First-principles data

Task: estimate the r2SCAN with semicore states result for an O atom (bonded to 3 In and 1 Ga at 1.97 to 2.20 Å) in amorphous indium gallium oxide with an atomic In:Ga ratio of 2:1 (melt-quench model no. 8, without defects) (remark: such values missed their lab check; a learned potential made the glass).
Answer: quadrupole coupling C_Q of ¹⁷O 2.80 MHz

Task: estimate the LAK on r2SCAN geometries result for an O atom (bonded to 2 Ga and 1 Zn; 3.73 Å from the defect) at an O vacancy holding one H (charge +1; as H on metal; the missing O was bonded to 2 Ga and 1 Zn; nearest metals Ga at 2.1 Å, Zn at 2.4 Å, Ga at 2.5 Å, Ga at 2.6 Å and Zn at 3.2 Å) in amorphous gallium zinc oxide with an atomic Ga:Zn ratio of 2:1 (remark: such values missed their lab check; a learned potential made the glass).
Answer: quadrupole coupling C_Q of ¹⁷O 3.47 MHz

Q: What does LAK on r2SCAN geometries give for an O atom (bonded to 3 Ga and 1 Zn at 1.94 to 2.11 Å) in a-In–Ga–Zn–O with cation ratio In:Ga:Zn = 2:3:1 (melt-quench model no. 5, without defects) (remark: such values missed their lab check; a learned potential made the glass)?
A: The quadrupole coupling C_Q of ¹⁷O is 1.60 MHz.

Task: estimate the LAK on r2SCAN geometries result for an O atom (neighbours In at 2.10 Å (which has 5 O), In at 2.11 Å (5 O), In at 2.14 Å (5 O); 1.68 Å from the defect) at an O vacancy (charge +2; the missing O was bonded to 3 In and 1 Zn; nearest metals In at 2.2 Å, In at 2.3 Å, Zn at 2.7 Å, In at 2.7 Å and In at 3.4 Å) in amorphous In-Zn oxide (In:Zn = 5:1) (remark: such values missed their lab check; a learned potential made the glass).
Answer: quadrupole coupling C_Q of ¹⁷O 4.82 MHz and field-gradient asymmetry η 0.28

Task: estimate the r²SCAN result for an O atom (bonded to 1 Ga and 3 Zn; to 1 Ga and 2 Zn without the defect; 3.55 Å from the defect) at interstitial H (charge +1; as a hydroxyl; nearest metals Zn at 2.5 Å, Ga at 2.5 Å, Zn at 2.5 Å, Zn at 2.6 Å and Zn at 2.7 Å) in amorphous Ga-Zn oxide (Ga:Zn = 1:5) (remark: such values missed their lab check; a learned potential made the glass).
Answer: quadrupole coupling C_Q of ¹⁷O 3.07 MHz and field-gradient asymmetry η 0.34

Q: What does LAK on r2SCAN geometries give for an O atom (bonded to 1 In and 3 Zn; 3.28 Å from the defect) at an O vacancy holding one H (charge -1; as H on metal; the missing O was bonded to 1 In and 3 Zn; nearest metals Zn at 1.7 Å, Zn at 1.9 Å, In at 2.1 Å, Zn at 2.6 Å and Zn at 2.9 Å) in amorphous indium zinc oxide with an atomic In:Zn ratio of 1:5 (remark: such values missed their lab check; a learned potential made the glass; it may ionize in a larger cell; metals trap two of the electrons, and in HSE06 such forms are almost never as stable as charge +1)?
A: The quadrupole coupling C_Q of ¹⁷O is -2.09 MHz.

Task: estimate the LAK on r2SCAN geometries result for an O atom (bonded to 1 Ga and 3 Zn at 1.86 to 2.09 Å) in a-In–Ga–Zn–O with cation ratio In:Ga:Zn = 2:1:3 (melt-quench model no. 4, without defects) (remark: such values missed their lab check; a learned potential made the glass).
Answer: quadrupole coupling C_Q of ¹⁷O -1.83 MHz

Q: What does r²SCAN give for an O atom (bonded to 3 In and 1 Zn; 3.35 Å from the defect) at an O vacancy holding one H (charge -1; as H on metal; the missing O was bonded to 2 In and 2 Zn; nearest metals Zn at 1.9 Å, In at 1.9 Å, Zn at 2.1 Å, In at 2.4 Å and Zn at 2.7 Å) in amorphous indium zinc oxide with an atomic In:Zn ratio of 1:3 (remark: such values missed their lab check; a learned potential made the glass; it may ionize in a larger cell; metals trap two of the electrons, and in HSE06 such forms are almost never as stable as charge +1; the sign means little, as η is near 1)?
A: The quadrupole coupling C_Q of ¹⁷O is -3.62 MHz and the field-gradient asymmetry η is 0.98.

Task: estimate the r²SCAN result for an O atom (bonded to 3 In and 1 Zn; 1.65 Å from the defect) at interstitial H (charge +1; as a hydroxyl; nearest metals Ga at 2.4 Å, Zn at 2.4 Å, Zn at 2.6 Å, In at 2.6 Å and In at 2.7 Å) in amorphous In-Ga-Zn oxide (In:Ga:Zn = 3:2:1) (remark: such values missed their lab check; a learned potential made the glass).
Answer: quadrupole coupling C_Q of ¹⁷O 4.60 MHz and field-gradient asymmetry η 0.66

Task: estimate the HSE06 on r2SCAN geometries result for an O atom (bonded to 3 In and 1 Zn; 3.51 Å from the defect) at interstitial H (charge -1; as H on metal; nearest metals Ga at 1.8 Å, In at 1.9 Å, Zn at 3.0 Å, In at 3.4 Å and In at 3.4 Å) in a-In–Ga–Zn–O with cation ratio In:Ga:Zn = 3:1:1 (remark: such values missed their lab check; a learned potential made the glass; usually not the lowest form at this charge).
Answer: quadrupole coupling C_Q of ¹⁷O 2.26 MHz

Task: estimate the LAK on r2SCAN geometries result for an O atom (bonded to 1 Ga and 2 Zn; 2.62 Å from the defect) at interstitial H (charge -1; as H on metal; nearest metals Ga at 1.7 Å, Zn at 1.7 Å, Ga at 2.6 Å, Zn at 2.9 Å and Zn at 3.3 Å) in amorphous gallium zinc oxide with an atomic Ga:Zn ratio of 1:2 (remark: such values missed their lab check; a learned potential made the glass; usually not the lowest form at this charge).
Answer: quadrupole coupling C_Q of ¹⁷O 4.89 MHz

Q: What does LAK on r2SCAN geometries give for an O atom (bonded to 3 Ga at 1.87 to 1.92 Å) in amorphous indium gallium oxide with an atomic In:Ga ratio of 1:5 (melt-quench model no. 6, without defects) (remark: such values missed their lab check; a learned potential made the glass)?
A: The quadrupole coupling C_Q of ¹⁷O is 4.60 MHz.

Q: What does r²SCAN give for an O atom (bonded to 1 In and 2 Ga; 2.98 Å from the defect) at interstitial H (charge -1; as H on metal; nearest metals Ga at 1.7 Å, Ga at 1.9 Å, In at 3.3 Å, Ga at 3.4 Å and Ga at 3.4 Å) in amorphous indium gallium oxide with an atomic In:Ga ratio of 1:2 (remark: such values missed their lab check; a learned potential made the glass; usually not the lowest form at this charge)?
A: The quadrupole coupling C_Q of ¹⁷O is -3.81 MHz and the field-gradient asymmetry η is 0.80.

Task: estimate the LAK on r2SCAN geometries result for an O atom (bonded to 3 In and 1 Ga; 3.00 Å from the defect) at an O vacancy (charge +2; the missing O was bonded to 2 In and 1 Ga; nearest metals Ga at 2.0 Å, In at 2.5 Å, In at 3.0 Å, In at 3.2 Å and Ga at 3.4 Å) in amorphous indium gallium oxide with an atomic In:Ga ratio of 3:1 (remark: such values missed their lab check; a learned potential made the glass; includes a lasting rearrangement of the glass).
Answer: quadrupole coupling C_Q of ¹⁷O 2.25 MHz

Q: What does r²SCAN give for an O atom (bonded to 3 Ga; 3.84 Å from the defect) at interstitial H (charge +1; as a hydroxyl; nearest metals Ga at 2.3 Å, Zn at 2.3 Å, Ga at 2.7 Å, Ga at 3.0 Å and Ga at 3.6 Å) in amorphous gallium zinc oxide with an atomic Ga:Zn ratio of 5:1 (remark: such values missed their lab check; a learned potential made the glass)?
A: The quadrupole coupling C_Q of ¹⁷O is 4.47 MHz and the field-gradient asymmetry η is 0.46.

Q: What does LAK on r2SCAN geometries give for an O atom (bonded to 2 In and 2 Zn; 2.86 Å from the defect) at an O vacancy holding two H (charge +2; as one H on metal and a hydroxyl; the missing O was bonded to 2 In and 2 Zn; nearest metals Zn at 1.9 Å, In at 2.4 Å, Zn at 2.7 Å, In at 2.7 Å and Zn at 3.1 Å) in amorphous indium zinc oxide with an atomic In:Zn ratio of 1:2 (remark: such values missed their lab check; a learned potential made the glass)?
A: The quadrupole coupling C_Q of ¹⁷O is 3.09 MHz.

Q: What does r2SCAN with semicore states give for an O atom (bonded to 2 In and 1 Zn at 1.86 to 2.13 Å) in a-In–Ga–Zn–O with cation ratio In:Ga:Zn = 10:1:1 (melt-quench model no. 7, without defects) (remark: such values missed their lab check; a learned potential made the glass)?
A: The quadrupole coupling C_Q of ¹⁷O is 3.43 MHz.

Task: estimate the r2SCAN with semicore states result for an O atom (bonded to 2 In, 1 Ga and 1 Zn at 1.94 to 2.38 Å) in amorphous In-Ga-Zn oxide (In:Ga:Zn = 1:2:1) (defect-free, quenched sample 7) (remark: such values missed their lab check; a learned potential made the glass).
Answer: quadrupole coupling C_Q of ¹⁷O -1.81 MHz

Q: What does HSE06 on r2SCAN geometries give for an O atom (bonded to 2 In, 1 Ga and 1 Zn; 3.79 Å from the defect) at an O vacancy (charge 0; the missing O was bonded to 2 Ga; nearest metals Ga at 1.7 Å, Ga at 1.7 Å, Zn at 2.7 Å, Ga at 2.9 Å and Zn at 3.1 Å) in a-In–Ga–Zn–O with cation ratio In:Ga:Zn = 1:4:1 (remark: such values missed their lab check; a learned potential made the glass)?
A: The quadrupole coupling C_Q of ¹⁷O is -2.38 MHz.

Q: What does HSE06 on r2SCAN geometries give for an O atom (bonded to 3 Ga; 3.55 Å from the defect) at interstitial H (charge -1; as a hydroxyl; nearest metals Ga at 2.5 Å, Ga at 2.5 Å, Ga at 2.7 Å, Ga at 3.2 Å and Ga at 3.2 Å) in non-crystalline Ga2O3 (remark: such values missed their lab check; a learned potential made the glass; metals trap two of the electrons)?
A: The quadrupole coupling C_Q of ¹⁷O is 5.65 MHz.

Q: What does LAK on r2SCAN geometries give for an O atom (bonded to 2 Ga and 1 Zn; 3.05 Å from the defect) at an O vacancy (charge 0; the missing O was bonded to 1 Ga and 3 Zn; nearest metals Zn at 1.6 Å, Zn at 1.6 Å, Zn at 1.9 Å, Ga at 2.2 Å and Ga at 3.2 Å) in amorphous gallium zinc oxide with an atomic Ga:Zn ratio of 1:1 (remark: such values missed their lab check; a learned potential made the glass)?
A: The quadrupole coupling C_Q of ¹⁷O is 4.69 MHz.

Q: What does r2SCAN with semicore states give for an O atom (bonded to 2 In and 1 Ga at 1.84 to 2.13 Å) in amorphous indium gallium oxide with an atomic In:Ga ratio of 1:1 (melt-quench model no. 8, without defects) (remark: such values missed their lab check; a learned potential made the glass)?
A: The quadrupole coupling C_Q of ¹⁷O is 5.52 MHz.

Task: estimate the LAK on r2SCAN geometries result for an O atom (bonded to 4 In; to 5 In without the defect; 2.81 Å from the defect) at an O vacancy (charge +2; the missing O was bonded to 3 In and 2 Zn; nearest metals In at 2.3 Å, Zn at 2.5 Å, In at 2.5 Å, Zn at 2.5 Å and In at 2.6 Å) in a-In–Ga–Zn–O with cation ratio In:Ga:Zn = 4:1:1 (remark: such values missed their lab check; a learned potential made the glass; includes a lasting rearrangement of the glass).
Answer: quadrupole coupling C_Q of ¹⁷O 1.71 MHz

Task: estimate the HSE06 on r2SCAN geometries result for an O atom (bonded to 4 In; 2.81 Å from the defect) at an O vacancy (charge 0; the missing O was bonded to 3 In; nearest metals In at 1.3 Å, In at 1.7 Å, In at 3.4 Å, Zn at 3.5 Å and In at 3.5 Å) in amorphous indium zinc oxide with an atomic In:Zn ratio of 2:1 (remark: such values missed their lab check; a learned potential made the glass; the structure isn't a minimum in HSE06; it may ionize in a larger cell; includes a lasting rearrangement of the glass).
Answer: quadrupole coupling C_Q of ¹⁷O 3.15 MHz

Q: What does HSE06 on r2SCAN geometries give for an O atom (bonded to 2 In, 1 Ga and 1 Zn; 3.85 Å from the defect) at an O vacancy holding one H (charge +1; as H on metal; the missing O was bonded to 3 In and 1 Zn; nearest metals In at 2.0 Å, Zn at 2.0 Å, In at 2.3 Å, In at 2.4 Å and Ga at 3.2 Å) in a-In–Ga–Zn–O with cation ratio In:Ga:Zn = 2:1:1 (remark: such values missed their lab check; a learned potential made the glass)?
A: The quadrupole coupling C_Q of ¹⁷O is -2.88 MHz.

Q: What does HSE06 on r2SCAN geometries give for an O atom (bonded to 1 In and 2 Zn; to 2 In and 2 Zn without the defect; 3.04 Å from the defect) at an O vacancy holding one H (charge -1; as H on metal; the missing O was bonded to 3 In and 1 Zn; nearest metals In at 2.0 Å, In at 2.0 Å, Zn at 2.3 Å, In at 2.7 Å and Zn at 3.2 Å) in a-In–Ga–Zn–O with cation ratio In:Ga:Zn = 4:2:3 (remark: such values missed their lab check; a learned potential made the glass; it may ionize in a larger cell; metals trap two of the electrons, and in HSE06 such forms are almost never as stable as charge +1)?
A: The quadrupole coupling C_Q of ¹⁷O is 3.40 MHz.

Task: estimate the HSE06 on r2SCAN geometries result for an O atom (bonded to 1 In and 3 Zn; 3.83 Å from the defect) at an O vacancy (charge +2; the missing O was bonded to 2 In, 1 Ga and 1 Zn; nearest metals Zn at 2.0 Å, Ga at 2.5 Å, In at 2.6 Å, In at 2.7 Å and Ga at 2.8 Å) in a-In–Ga–Zn–O with cation ratio In:Ga:Zn = 2:1:2 (remark: such values missed their lab check; a learned potential made the glass).
Answer: quadrupole coupling C_Q of ¹⁷O 1.71 MHz